silver tantalum niobium oxide (Ag2TaNbO6) [No. 146], (11-20) in-plane biaxial strain of +1.6%
functional: r2SCAN
energy relative to the unstrained cell: 4.402 meV/atom
mean in-plane stress, positive in tension: 3.547 GPa

manganese ruthenium indium carbide (Mn3Ru3In2C2) [No. 99], applied [001]–[110] shear of +1.2%
functional: MACE-MPA-0 (machine-learned potential)
energy relative to the unstrained cell: 0.443 meV/atom
shear stress: 0.887 GPa

Mn2FeCo intermetallic [No. 47], (001) in-plane biaxial strain of +0.5%
functional: SevenNet-l3i5 (machine-learned potential)
remark: doubtful: it relaxed to a cell whose proportions differ from the given one's by over 8%
energy relative to the unstrained cell: 0.994 meV/atom
mean in-plane stress, positive in tension: 2.936 GPa

barium zirconium lead oxide (Ba2ZrPbO6) [No. 225], (001) plane strained biaxially by -3%, remaining dimensions unchanged
functional: PBEsol
energy relative to the unstrained cell: 32.98 meV/atom
mean in-plane stress, positive in tension: -12.58 GPa

Ge2NbSi2Ti [No. 22], -1% [010] uniaxial strain
functional: PET-MAD-S 1.6 (machine-learned potential)
energy relative to the unstrained cell: 1.041 meV/atom
uniaxial stress, positive in tension: -2.260 GPa

demicheleite-(Br) (BiBrS), (100) plane strained biaxially by -4.5%, remaining dimensions unchanged
functional: PBE+D3(BJ)
energy relative to the unstrained cell: 30.62 meV/atom
mean in-plane stress, positive in tension: -4.675 GPa

Fe3CoNi2 [P4/mmm], -1% biaxial strain in the (001) plane
functional: SevenNet-0 (machine-learned potential)
energy relative to the unstrained cell: 1.220 meV/atom
mean in-plane stress, positive in tension: -1.788 GPa

Ge3Sn [C2/m], +4.5% shear strain between [001] and [010]
functional: GFN1-xTB (tight binding)
energy relative to the unstrained cell: 4.563 meV/atom
shear stress: 1.140 GPa

ordered Sn0.5Si0.5O2 [No. 4], [001] axis strained by +1.5%, remaining dimensions unchanged
functional: PBE
energy relative to the unstrained cell: 0.520 meV/atom
uniaxial stress, positive in tension: 0.510 GPa

24R-CSi, [0001] axis strained by +1.5%, remaining dimensions unchanged
functional: LDA
energy relative to the unstrained cell: 3.904 meV/atom
uniaxial stress, positive in tension: 8.145 GPa

ordered Hg0.375Zn0.625S [No. 156], (0001) in-plane biaxial strain of +3%
functional: PBE
energy relative to the unstrained cell: 12.36 meV/atom
mean in-plane stress, positive in tension: 2.965 GPa

Ge2Se3Sn [No. 8], applied [001]–[010] shear of +1.5%
functional: PBE
energy relative to the unstrained cell: 0.202 meV/atom
shear stress: 0.167 GPa